Computed values

At the PBEsol on r2SCAN+rVV10 geometries level, a free-standing (-111) film of 6 cation layers cut from monoclinic (P21/c) HfO2 (with 2 H2O taken up on each face, doped with 1 Ti for Hf per 44 Å² cell, dopants in the middle layers) (remark: not checked against measurements) shows a solution energy E_sol referenced to rutile-phase TiO₂ and monoclinic HfO₂ of 0.279 eV per Ti. At the r2SCAN on r2SCAN+rVV10 geometries level, a freestanding Hf₀.₅Zr₀.₅O₂ membrane with (111) faces and 6 cation layers, derived from the monoclinic P21/c polymorph (Hf and Zr in alternate planes, bare, doped with 1 Ti for Hf per 49 Å² cell, dopants in the outermost cation layer) (remark: not checked against measurements) shows a solution energy E_sol referenced to rutile-phase TiO₂ and monoclinic HfO₂ of -0.033 eV per Ti and a change in the vacuum level difference across the slab relative to the undoped slab (surface closer to the dopants minus surface farther away) of 0.25 eV. At the one-shot HSE06 on r2SCAN+rVV10 orbitals and geometries level, an isolated slab of 6 cation layers cleaved from bulk rutile SnO₂ (P42/mnm) along the (110) plane (unpassivated slab, 2×1 in-plane supercell, 1 Ti in place of Sn per 43 Å², dopants in the outermost cation plane) (remark: not checked against measurements) shows a solution energy (taking up rutile TiO2 and giving off rutile SnO2) of -0.262 eV per Ti.